| Crystal | Symmetry | Functional | Result | experiment |
|---|---|---|---|---|
| monoclinic magnesium tetrahydroaluminate (MgAl2H8) | P2 | G0W0 with the Bethe-Salpeter equation (from r2SCAN) | energy of the lowest direct exciton by G0W0 and the Bethe-Salpeter equation 5.83 eV; theoretical binding energy of the exciton that the optical gap counts 0.43 eV | - |
| Nb2C | P-3m1 | DFT-PBE | density 7.73 g/cm³; energy above competing phases 16 meV/atom; cohesive energy 7.78 eV/atom; states at Fermi level 0.40 per eV per atom | density = 7.85 g/cm³ (Mo2C type, x-ray); Nb2C (hexagonal, P63/mmc): cohesive energy = 8.1 eV per atom (atomization energy from thermochemical data at 298 K) |